We ran r2SCAN meta-GGA on the (10-10) surface of Ti2WO6 [P-31m] (ending in TiO2 over WO2) and found that its site-projected magnetic moment of the outermost Ti atoms is 0.61 Bohr magnetons and its site-projected magnetic moment of the outermost W atoms is 0.30 Bohr magnetons.

When a hydrogen interstitial defect in MoTeO6 [R-3] is calculated with r2SCAN with HSE06 band edges, the (1+/1−) level relative to the valence band maximum is 2.73 eV and the (1+/1−) level's depth below the conduction band minimum is 0.14 eV.